With GGA-PBEsol, we obtain for w-Al0.67Sc0.33N:Ga with Ga at 16.7% of cation sites ((0001) thin film, in-plane biaxial strain +2%, one Al24Sc16Ga8N48 quasirandom supercell, homogeneous ferroelectric switching along the path through the planar h-BN-like configuration) a spontaneous polarization (half the charge switched along c) of 96.7 μC/cm².
Calculations on an Y substitutional on Ga (Y_Ga) in gallium arsenide (electrically neutral) with r²SCAN yield a distance from Y to As (the 4 nearest As) of 2.72 Å and a stretching force constant between Y and As (the 4 nearest As) of 7.3 eV/Å².
With r2SCAN+rVV10, we obtain for one Sc atom on free-standing graphene with a divacancy whose 4 rim atoms are replaced by O (at the transition state for passing through) a deformation energy of the sheet of 5.77 eV.
Calculations on an O atom (bonded to 3 In and 1 Ga; 3.15 Å from the defect) at interstitial H (charge +1; as a hydroxyl; nearest metals In at 2.6 Å, In at 2.7 Å, In at 2.8 Å, Ga at 2.8 Å and In at 2.9 Å) in amorphous In-Ga-Zn oxide (In:Ga:Zn = 3:1:2) with r²SCAN (remark: such values missed their lab check; a learned potential made the glass) yield a quadrupole coupling C_Q of ¹⁷O of 3.25 MHz and a field-gradient asymmetry η of 0.47.
With r²SCAN, we obtain for near-interface trivalent silicon (two N back bonds, one O back bond), Si4O5N2 on Si(001) (depth in a-Si4O5N2 = 1.9 Å, relative to interface 1) (remark: one site in one model; the same calculation in HSE06 missed its lab check) a transition level above valence band of Si (+1/0) of 0.69 eV.
Calculations on the gas-phase oxidative addition RhCl(CO)2 + SiH2Cl2 → RhH(SiHCl2)Cl(CO)2 with CCSD(T)//ωB97X-D3(BJ) (remark: the same calculation in ωB97M-V missed its lab check on transition metals' reaction enthalpies) yield a reaction enthalpy at 298 K of -95.7 kJ/mol.
Calculations on the reaction MoO2(acac)2(g) + 1/3 HCOOH(g) → Mo(s) + 11/3 CH3CHO(g) + 3 CO(g) (acac: acetylacetonate) with ωB97M-V with measured sublimation enthalpies (remark: this method missed its lab check) yield a reaction enthalpy at 298 K of 3.67 eV.
Calculations on a 3-atom Ti cluster on TiN(111), with a full layer of NH in the places of the next N (lowest form found, including any reaction with the surface) with r2SCAN+rVV10 (remark: this method missed its lab check; it reacts with the surface, and a lower structure may well be missing; an idealized termination) yield a binding energy per atom against isolated adatoms (positive if bound) of 1.49 eV, an energy per atom relative to the bulk metal of -1.31 eV and a binding energy per atom against free atoms (positive if bound) of 6.18 eV.
With ωB97X-D3(BJ), we obtain for gaseous Sn(OH)(OiPr) (name: hydroxo(isopropoxo)tin) a zero-point energy of 3.028 eV.
With detailed balance with unit sticking on r2SCAN+rVV10//rev-vdW-DF2, we obtain for the Ru(CO)4 adsorbate on Ru(0001) (remark: the same calculation in rev-vdW-DF2 missed its lab check on binding energies; some starts fell apart, so it may be short-lived) a log10 of the desorption rate constant in s⁻¹ (200 °C) of -32.2, a log10 of the desorption rate constant in s⁻¹ (300 °C) of -23.2 and a log10 of the desorption rate constant in s⁻¹ (400 °C) of -16.9.
Calculations on an isolated pair of neutral Li and F atoms (lowest electronic state found, relative to the separate atoms) with scalar-relativistic ωB97M-V (remark: not checked against measurements) yield an interaction energy (1.2 Å apart) of -3.837 eV.
Calculations on a free-standing (101) slab of tetragonal (P42/nmc) HfO2 with 5 cation layers (1 oxygen per 45 Å² of each face exchanged for 2 chlorine apiece, indices for lattice parameters 3.6, 3.6 and 5.2 Å) with r2SCAN+rVV10 (remark: not checked against measurements; the k-mesh can miss a band edge) yield an ionisation energy (mean of both faces) of 7.86 eV, an electron affinity (mean of both faces) of 3.51 eV and a calculated band gap (counting any surface states) of 4.35 eV.